Computed values

hydrogenated a-SiCN containing 39 atom % H (Si₃₆N₂₂C₂₈H₅₄ supercell), reaction Si-C + H2 → Si-H + H-C of one molecule with one Si-C bond, attack on one representative Si center with 1 H, 1 N and 2 C neighbors, breaking its 1.85 Å bond to C with 1 H and 3 Si neighbors at 106°, 110° and 116° to that bond
functional: transition-state theory on r²SCAN+rVV10
remark: not checked against measurements; the glass is a bond-switching model; other bonds change too; no tunnelling or back reaction
log10 of the pre-exponential factor in s⁻¹ at 25 °C, including the zero-point contribution: 10.5
log₁₀ k (k in s⁻¹, from the reactant complex, 400 °C): -13.6
log10 of the rate in s⁻¹, normalized per bond, at the equilibrium gas loading for 1 bar and 400 °C: -17.4
log10 of the pre-exponential factor in s⁻¹ at 400 °C, including the zero-point contribution: 10.4
log₁₀ k (k in s⁻¹, from the reactant complex, 900 °C): -3.6
log10 of the rate in s⁻¹, normalized per bond, at the equilibrium gas loading for 1 bar and 900 °C: -7.3